Computed values

Ba2SnPbZr4O12 [Amm2] / PBEsol (remark: doubtful: the cell and its end members may not have kept one structure) / formation energy referenced to the Pmm2 phases of BaPbZr2O6 and BaSnZr2O6 -4.119 meV atom⁻¹
Ge5Si [P3m1], neutral germanium-on-silicon antisite (Ge_Si), 24-atom cell / HSE06@PBE (remark: doubtful: the step to a band edge, which was taken from another method's bands, may not hold here) / theoretical largest gap near E_F 0.832 eV / theoretical electronic gap between occupied and empty levels 0.832 eV
marcasite iron ditelluride(110), 11.9 Å film / LDA (remark: doubtful) / γ_surf 1.13 J/m2
3C-silicon carbide [F-43m] / PBEsol / ΔE_mix vs. Fd-3m C and Fd-3m Si -254.9 meV atom⁻¹
In4Sb3As [P-43m], neutral interstitial hydrogen atom (H_i), 32-atom cell, from the pure elements / PET-MAD-S 1.6 (machine-learned potential) / formation energy E_f 0.84 eV
WMn2B4 [Immm] / r²SCAN / magnetization M 0.59 Bohr magnetons per atom
HfTi4N5(001) [I4/m], 8.7 Å film / r²SCAN (remark: doubtful: it includes the strain energy of another functional's geometry) / γ_surf 1.56 J/m2
Fe4Co(100) [C2/m], 10.5 Å film / PBEsol (remark: doubtful) / mean nearest-neighbour (NN) spacing 2.355 angstrom / slab thickness between the outermost nuclei 9.526 angstrom / minimum distance between any two atoms 2.311 angstrom
Li2GaAlO4 [C2/m], (010) surface, 4.3 Å film / r2SCAN+rVV10 / theoretical E_g^dir 2.501 eV
WMoS4 [Cm], freestanding sheet, 2 layers / LDA (remark: doubtful) / ionization potential 5.59 eV
2H-MoS2 [P63/mmc], Re substituting for Mo, 1 in 8 / PBE+D3(BJ) (remark: doubtful) / total spin magnetic moment of the cell 0.248 Bohr magnetons / maximum site-projected spin moment 0.096 Bohr magnetons
β-bismuth monoiodide, substitutional silicon on the bismuth site (Si_Bi) (3-fold site), 1 in 12 / rev-vdW-DF2 (remark: doubtful) / total spin magnetic moment of the cell 0.499 Bohr magnetons / maximum site-projected spin moment 0.086 Bohr magnetons
Hg4Cd4Se4TeS3 [Imm2] / MACE-MPA-0+D3(BJ) (machine-learned potential) / ΔE_f -0.37 eV/atom
diamond-cubic Ge [Fd-3m], neutral Ge interstitial, 32-atom cell, from the pure elements / PBE / formation energy E_f 3.33 eV
gallium arsenide, (10-10) thin film, about 10 Å thick, with Sb for the outermost As / HSE06@PBE (remark: doubtful: the step to a band edge, which was taken from another method's bands, may not hold here) / E_vac − E_CBM 3.60 eV
Ag5HgSn2 [Pm] / r²SCAN / a-axis lattice constant 5.368 angstrom / cell length b 4.812 angstrom / length of lattice vector c 6.096 angstrom
LaPdGa6 [P4/mmm], neutral missing lanthanum atom (v_La), 32-atom cell, from the pure elements / SevenNet-l3i5 (machine-learned potential) / formation energy E_f 2.96 eV
HInO2(100) [Pmn2_1], 10.0 Å film / r2SCAN+rVV10 / E_vac − E_CBM 4.52 eV
BaSr2Hf3O9 [P4/mmm], substitutional phosphorus on the oxygen site (P_O) (site 2 of 4), 1 in 18 / r²SCAN / theoretical largest gap near E_F 2.232 eV / theoretical electronic gap between occupied and empty levels 0.000 eV
MoSiC2 [R3m], neutral missing silicon atom (v_Si), 28-atom cell / PBEsol (remark: doubtful: the average over energy may be far from the value at the Fermi level itself, and can even change the other way) / density of states N(E) averaged over approximately E_F ± 0.4 eV 0.417 states/eV per atom
InBP2 [R3m] / PBE (remark: without LO-TO splitting) / highest optical phonon frequency at Γ 712 cm-1
ZrSeS, sheet / r²SCAN (remark: doubtful) / E_vac − E_CBM 5.09 eV
iron(111) [Fm-3m], 5.9 Å film / r²SCAN (remark: doubtful: it includes the strain energy of another functional's geometry) / γ_surf 2.89 J/m2 [observed: Fe (δ, Im-3m): mean surface energy = 2.08 J/m² (at the melting point)]
LiSbTe2 [P-3m1] / PBE / Θ_D (elastic) 197.6 K
CsGaS2-mC16 [C2/c], neutral missing gallium atom (v_Ga), 32-atom cell / PBE (remark: doubtful) / total spin magnetic moment of the cell 1 Bohr magnetons
GaAlSe3 [R32] / MACE-MPA-0 (machine-learned potential) / elastic constant C44 17.07 GPa / ν (Hill average) 0.345 / aggregate compressional wave velocity V_P 4.354 km s⁻¹ / polycrystalline transverse sound velocity 2.118 km s⁻¹ / Θ_D (elastic) 254.6 K
Zn2SeTe [P3m1] / Stillinger-Weber (force field) / Voigt–Reuss–Hill shear modulus 32.72 GPa / Hill-averaged Young's modulus 86.14 GPa / elastic constant C11 132.3 GPa / elastic constant C12 63.28 GPa / elastic constant C13 49.15 GPa / elastic constant C33 118.8 GPa
Hf4ZrC2N3 [Imm2] / PET-OMat-S (machine-learned potential) (remark: without LO-TO splitting) / highest optical phonon frequency at Γ 595 cm-1
L12 Pt3Zn, neutral zinc-on-platinum antisite (Zn_Pt), 32-atom cell, Pt-rich / PBE (remark: doubtful: it includes the strain energy of another functional's geometry) / formation energy E_f 0.63 eV
CaAl2C2 [P2/m], (110) surface, 7.5 Å film / PBE / theoretical bandgap energy 0.00 eV
YSc3Cu4 [Im-3m] / PET-OMAD-S (machine-learned potential) / ΔE_f -0.24 eV/atom
Ca3BN3(110) [P4/mmm], 12.5 Å film / PBEsol / ionization potential 2.74 eV